Simulation summary

When monoclinic Mn1 O16 P4 V3 [No. 6] is calculated with r2SCAN+U, the C11 is 129 GPa, the C12 is 15.5 GPa, the C13 is 54.2 GPa, the C22 is 153 GPa, the C23 is 6.5 GPa and the C33 is 152 GPa.